crystal & case & functional & closest bonding distance of adsorbate Hf to surface W [Å] \\
\hline
Hf(OMe)4 adsorbed on bare W(110) & molecularly adsorbed at 0.88 per nm² & vdW-DF2 & 2.84 \\